First-principles data

Mo2NbN3 (P-6), using the Ta2NbN3 cell parameters
functional: WC
N(E) within ~0.2 eV of E_F: 0.854 states/eV per atom

PbSiC2 (Pmm2), at 0.5 GPa
functional: rev-vdW-DF2
N(E) within ~0.2 eV of E_F: 0.307 states/eV per atom
average electron speed at the Fermi level: 7.979 10⁵ m/s

Nb3Zr2N5 (R-3m)
functional: DFT-r2SCAN
N(E) within ~0.2 eV of E_F: 0.389 states/eV per atom

IrMn (P4/mmm), uniaxial strain ε = +3% along [110]
functional: DFT (LDA)
N(E) within ~0.2 eV of E_F: 1.182 states/eV per atom
average electron speed at the Fermi level: 4.376 10⁵ m/s
electron spin polarization in an energy window around E_F: 1.73 %
tension-positive uniaxial stress: 11.89 GPa

V6FeAu (Pm-3)
functional: DFT-PBEsol
N(E) within ~0.2 eV of E_F: 0.990 states/eV per atom

copper thiogallate (R-3m), +3% (0001) biaxial strain, out-of-plane dimension fixed
functional: revTPSS
N(E) within ~0.2 eV of E_F: 0.351 states/eV per atom
average electron speed at the Fermi level: 3.819 10⁵ m/s

SnSbCl (P3m1), at 2 GPa
functional: DFT (LDA)
remark: doubtful
N(E) within ~0.2 eV of E_F: 0.312 states/eV per atom

Nb2Mo4IrPt (Pm), uniaxial strain ε = -1.6% along [010]
functional: PW91
N(E) within ~0.2 eV of E_F: 1.143 states/eV per atom
E_strain: 5.307 meV/atom
tension-positive uniaxial stress: -6.609 GPa

iridium monosilicide (Pm-3m), at 1.5 GPa
functional: DFT-PBE
N(E) within ~0.2 eV of E_F: 1.159 states/eV per atom
average electron speed at the Fermi level: 3.414 10⁵ m/s

TaSnS4 (Cmmm), at 3 GPa
functional: SCAN
N(E) within ~0.2 eV of E_F: 0.246 states/eV per atom

ordered Ta0.5Nb0.5Ru3 (P4/mmm), uniaxial strain ε = -1.5% along [100]
functional: DFT-PBEsol
N(E) within ~0.2 eV of E_F: 1.136 states/eV per atom
tension-positive uniaxial stress: -3.357 GPa

WTa2N3 (P-6m2)
functional: DFT-PBE
N(E) within ~0.2 eV of E_F: 0.368 states/eV per atom

Hg2AsI (P3m1)
functional: WC
N(E) within ~0.2 eV of E_F: 0.297 states/eV per atom
average electron speed at the Fermi level: 6.669 10⁵ m/s

Ag2HgSn (F-43m)
functional: PBE+D3(BJ)
N(E) within ~0.2 eV of E_F: 0.400 states/eV per atom
average electron speed at the Fermi level: 10.16 10⁵ m/s

AgCuSn (I4mm), at 16 GPa
functional: DFT (LDA)
N(E) within ~0.2 eV of E_F: 0.245 states/eV per atom
average electron speed at the Fermi level: 11.12 10⁵ m/s

BiFeSe3 (R3m)
functional: DFT-PBEsol
N(E) within ~0.2 eV of E_F: 0.817 states/eV per atom
electron spin polarization in an energy window around E_F: -47.98 %
largest on-site spin moment: 2.392 Bohr magnetons